At the r2SCAN-D4//ωB97X-D3(BJ) level, gaseous SnI2 (name: tin diiodide) (remark: not checked against measurements) shows a vertical IE of 8.68 eV, an AIE (cation rearranges) of 8.65 eV and an EA_adiab of 1.95 eV.

At the ωB97M-V//ωB97X-D3(BJ) level, gaseous Sc(NH2)3 (name: triamidoscandium) (remark: not checked against measurements) shows a vertical IE of 9.04 eV and an adiabatic ionization potential of 8.39 eV.

According to ωB97M-V//ωB97X-D3(BJ), gaseous NiCl2(NH3) (name: amminedichloronickel) (remark: not checked against measurements) has a vertical IE of 10.23 eV, an electron affinity (vertical) of 1.80 eV, an EA_adiab of 1.94 eV and a first VDE of the corresponding monoanion of 2.07 eV.

According to ωB97M-V//ωB97X-D3(BJ), gaseous V(OH)3 (name: trihydroxovanadium) (remark: not checked against measurements) has a vertical IE of 8.59 eV, an adiabatic ionization potential of 7.73 eV, an electron affinity (vertical) of 0.18 eV, an EA_adiab of 0.86 eV and a first VDE of the corresponding monoanion of 1.46 eV.

According to r2SCAN-D4//ωB97X-D3(BJ), gaseous ScCl3(AsH3) (name: (arsine)trichloroscandium) (remark: not checked against measurements) has a vertical IE of 10.29 eV, an adiabatic ionization potential of 9.64 eV, an electron affinity (vertical) of 0.46 eV, an EA_adiab of 1.19 eV and a first VDE of the corresponding monoanion of 1.68 eV.

At the B2GP-PLYP-D3(BJ)//ωB97X-D3(BJ) level, gaseous Fe(O2CH) (name: (formato)iron) (remark: not checked against measurements; a ground state's spin is unsure) shows a vertical IE of 7.65 eV, an adiabatic ionization potential of 7.42 eV, an electron affinity (vertical) of 0.76 eV and an EA_adiab of 0.97 eV.

At the r2SCAN-D4//ωB97X-D3(BJ) level, gaseous BO (name: boron monoxide) (remark: not checked against measurements) shows a vertical IE of 13.28 eV, an adiabatic ionization potential of 13.28 eV, an electron affinity (vertical) of 2.25 eV and a first VDE of the corresponding monoanion of 2.33 eV.

According to B2GP-PLYP-D3(BJ)//ωB97X-D3(BJ), gaseous SeOF (name: fluorooxoselenium) (remark: not checked against measurements) has a vertical IE of 9.86 eV, an adiabatic ionization potential of 9.78 eV, an electron affinity (vertical) of 1.45 eV and a first VDE of the corresponding monoanion of 1.94 eV.

According to CCSD(T)//ωB97X-D3(BJ), gaseous NI (name: nitrogen monoiodide) (remark: not checked against measurements) has a vertical IE of 9.69 eV, an adiabatic ionization potential of 9.62 eV, an electron affinity (vertical) of 1.03 eV, an AEA (anion consists of loosely bound fragments) of 1.47 eV and a VDE of the anionic complex of weakly interacting fragments of 2.87 eV.

At the r2SCAN-D4//ωB97X-D3(BJ) level, gaseous GaCpCl2 (name: dichloro(cyclopentadienyl)gallium) (remark: not checked against measurements) shows a vertical IE of 9.07 eV, an AIE (cation rearranges) of 8.39 eV, an adiabatic electron affinity (AEA) for forming the rearranged anion of 1.56 eV and a vertical detachment energy of the rearranged anion of 3.01 eV.

At the PBE0-D3(BJ)//ωB97X-D3(BJ) level, gaseous Hf(OEt)3 (name: triethoxohafnium) (remark: not checked against measurements) shows a vertical IE of 6.15 eV, an adiabatic ionization potential of 5.81 eV, an electron affinity (vertical) of 0.23 eV, an EA_adiab of 0.27 eV and a first VDE of the corresponding monoanion of 0.32 eV.

According to ωB97M-V//ωB97X-D3(BJ), gaseous OsCl3 (name: osmium trichloride) (remark: not checked against measurements) has a vertical IE of 9.47 eV, an adiabatic ionization potential of 8.92 eV, an electron affinity (vertical) of 2.65 eV and an EA_adiab of 3.09 eV.

According to PBE0-D3(BJ)//ωB97X-D3(BJ), gaseous TiH2F (name: fluorodihydridotitanium) (remark: not checked against measurements) has a vertical IE of 9.13 eV, an AIE (cation rearranges) of 7.47 eV, an electron affinity (vertical) of 0.95 eV and an EA_adiab of 1.17 eV.

At the PBE0-D3(BJ)//ωB97X-D3(BJ) level, gaseous Ni(OAc)2 (name: bis(acetato)nickel) (remark: not checked against measurements; a ground state's spin is unsure) shows a vertical IE of 9.82 eV, an adiabatic ionization potential of 8.81 eV, an electron affinity (vertical) of 0.65 eV and an EA_adiab of 1.50 eV.

According to B2GP-PLYP-D3(BJ)//ωB97X-D3(BJ), gaseous IrI4 (name: iridium tetraiodide) (remark: not checked against measurements) has a vertical IE of 7.85 eV and an adiabatic ionization potential of 7.78 eV.

At the CCSD(T)//ωB97X-D3(BJ) level, gaseous TeBr3 (name: tellurium tribromide) (remark: not checked against measurements) shows a vertical IE of 8.57 eV, an adiabatic ionization potential of 7.51 eV, an electron affinity (vertical) of 3.01 eV, an EA_adiab of 3.84 eV and a first VDE of the corresponding monoanion of 3.97 eV.